| formula | symmetry | system | functional | result |
|---|---|---|---|---|
| BSbO4 | I-4 | - | LDA | E_form -1.72 eV atom⁻¹ |
| BiSbS3 | R3m | +1.5% uniaxial deformation along [1-100] | MACE-MPA-0+D3(BJ) (machine-learned potential) | strain energy Es 0.861 meV/atom; stress along the uniaxial loading direction (positive for tension) 0.741 GPa |
| Sr2TiPbO6 | P4/mmm | - | SevenNet-0 (machine-learned potential) | softest optical mode frequency at q = 0 (negative if unstable) -250.6 cm^-1 |
| Hf3VCN3 | I4mm | +0.5% biaxial strain in the (001) plane | PET-OMat-S (machine-learned potential) | volume 11.5 Å³/atom |